Calculated properties

Calculations on interstitial C next to interstitial H in 4H-SiC (P63mc) (net spin 0 μB at charge +1 and 1 μB at charge 0) with HSE06 + one-dimensional multiphonon theory (remark: from an extrapolated curve; other routes probably dominate; such values missed their lab check badly, and real capture can be far faster) yield a σn(T = 300 K) for direct multiphonon capture of an electron at a defect of charge +1 of 3.9e-20 cm², a σn(T = 150 K) for direct multiphonon capture of an electron at a defect of charge +1 of 5.3e-20 cm², a σn(T = 450 K) for direct multiphonon capture of an electron at a defect of charge +1 of 5.7e-20 cm², a direct multiphonon electron capture coefficient at room temperature for the defect in charge state +1 of 7.7e-13 cm³/s and an Eσ for electron capture near 300 K, initial charge state q = +1 of 0.01 eV.